DFT results

1. the gas-phase reaction MoF2Cl3 → MoF2Cl2 + Cl: PBE0-D3(BJ) Mo-Cl internuclear distance to the outgoing ligand in the undissociated reactant 2.288 angstrom, overall Wiberg-Mayer bond order between the leaving ligand and the rest of the complex 0.87, relaxed bond stiffness (inverse compliance) of the bond being cleaved 229 N/m, Bader fragment charge of the leaving ligand before dissociation -0.47 e, vertical electronic dissociation energy (unrelaxed fragments) 291 kJ mol⁻¹